amorphous In-Ga oxide (In:Ga = 1:2), Ga atom (bonded to 4 O at 1.83 to 1.88 Å), defect-free, quenched sample 7
functional: DFT-r2SCAN
remark: such values missed their lab check; a learned potential made the glass
NQCC C_Q for Ga-71: 23.2 MHz
asymmetry parameter η of the electric field gradient tensor: 0.61

m-hafnium oxide, In substitutional on Hf complexed with Cu at an interstitial site, in its lowest form at each charge
functional: DFT-HSE06
remark: not checked against measurements
ΔE^f (q = 0, hydrostatic, ΔV/V0 = -1.5%): 159 meV
ΔE^f (q = 0, hydrostatic, ΔV/V0 = +1.5%): -170 meV
E_form(ε_biax = -2%) − E_form(ε_biax = 0), (001) plane, q = 0: 271 meV
E_form(ε_biax = +2%) − E_form(ε_biax = 0), (001) plane, q = 0: -295 meV
ΔEf (q = 0) at -1% strain under uniaxial stress along [100]: 59 meV
ΔEf (q = 0) at +1% strain under uniaxial stress along [100]: -61 meV

Ni at the Ir(111)/3C-SiC(111) coincidence interface with Si-terminated SiC, one solute atom per 0.77 nm², matched at 4:3 surface cells, rotated by 30°, SiC strained by 1.9% and 1.9%
functional: DFT-PBEsol
remark: the same calculation in r2SCAN missed its lab check; an idealized interface, with no sites tried inside the SiC; the conductor would break within itself first
change in ideal work of separation per segregant atom, Rice-Wang thermodynamic model, segregant on the Ir fracture surface (negative if embrittling): 0.13 eV

adsorbed CH₃OH splitting into adsorbed CH₃ and OH on Ir(111) predosed with 1.9 (Cp) per nm², 1.61 nm² cell
functional: harmonic transition-state theory on rev-vdW-DF2
remark: this method missed its lab check on clean surfaces' barriers; the layer has a lower arrangement that the search missed
log10 of the forward rate coefficient in s⁻¹ at 200 °C: -7.0
log10 of the forward rate coefficient in s⁻¹ at 300 °C: -3.7
log10 of the forward rate coefficient in s⁻¹ at 400 °C: -1.4
log10 kb (s⁻¹ per site, unit coverages) at 300 °C: -4.7
common logarithm of the reaction probability per surface collision from the gas phase at 300 °C, layer blocking not included: -14.5

the gas-phase dissociative electron attachment e⁻ + Hf(SiH3)(NMe2)3 → Hf(SiH3)(NMe2)2⁻ + NMe2
functional: r2SCAN-D4//ωB97X-D3(BJ)
remark: not checked against measurements; a ground state's spin is unsure
thermochemical threshold at 0 K: 3.72 eV

CH₃C(CH₃)CH₃(a) → CH₃C(CH₂)CH₃(a) + H(a) on RuAl(110)-Al/Ru
functional: rev-vdW-DF2
remark: not checked against measurements
surface reaction energy ΔE, each adsorbate in its own cell: -0.82 eV

amorphous In-Ga-Zn oxide (In:Ga:Zn = 3:2:1), O atom (bonded to 2 In and 2 Zn; 2.66 Å from the defect) at an O vacancy holding two H (charge 0; as two H on metals; the missing O was bonded to 2 In, 1 Ga and 1 Zn; nearest metals Zn at 1.7 Å, Ga at 2.0 Å, In at 2.8 Å, In at 2.8 Å and In at 3.2 Å)
functional: DFT-r2SCAN
remark: not checked against measurements; a learned potential made the glass; includes a lasting rearrangement of the glass; with the core hole its sign may differ
initial-state O 1s core-level binding energy shift relative to the O average in the defect-free film: -0.19 eV
ΔEB(O 1s, initial state) with respect to the same site in the defect-free cell: -0.07 eV

amorphous In-Ga-Zn oxide (In:Ga:Zn = 2:1:1), In atom (bonded to 6 O; 3.60 Å from the defect) at an O vacancy holding one H (charge +1; as H on metal; the missing O was bonded to 1 In, 2 Ga and 1 Zn; nearest metals Ga at 1.8 Å, Zn at 1.8 Å, In at 2.2 Å, Ga at 2.9 Å and In at 3.7 Å)
functional: DFT-r2SCAN
remark: not checked against measurements; a learned potential made the glass; without the cell's charged background, about 0.2 eV higher per unit of positive charge; with the core hole its sign may differ
initial-state In 1s core-level binding energy shift relative to the In average in the defect-free film: -0.11 eV
ΔEB(In 1s, initial state) with respect to the same site in the defect-free cell: -0.29 eV

gas-phase proton-transfer reaction Hf(CH₃O)₄ + HI → Hf(CH₃O)₃I + CH₃OH
functional: r2SCAN-D4//ωB97X-D3(BJ)
remark: the same calculation in ωB97M-V missed its lab check on transition metals' reaction enthalpies
ΔH of reaction at 298 K: -26.8 kJ mol⁻¹

amorphous indium gallium zinc oxide with an atomic ratio of In:Ga:Zn = 2:3:1, Ga atom (bonded to 5 O; 3.65 Å from the defect) at an O vacancy holding two H (charge 0; as two H on metals; the missing O was bonded to 1 In, 2 Ga and 1 Zn; nearest metals Ga at 2.0 Å, Ga at 2.2 Å, In at 2.3 Å, Zn at 2.8 Å and Ga at 3.4 Å)
functional: HSE06 on r2SCAN geometries
remark: such values missed their lab check; a learned potential made the glass
NQCC C_Q for Ga-71: 10.3 MHz

surface decomposition of CH₂NH₂* to CHNH₂* + H* on the Si termination of Mo₅Si₃(110)
functional: RPBE//rev-vdW-DF2
remark: not checked against measurements
surface reaction energy ΔE, each adsorbate in its own cell: -0.07 eV

the gas-phase dissociative electron attachment e⁻ + InMe2(SiMe3) → InMe(SiMe3) + CH3⁻
functional: CCSD(T)//ωB97X-D3(BJ)
remark: not checked against measurements
thermochemical threshold at 0 K: 2.61 eV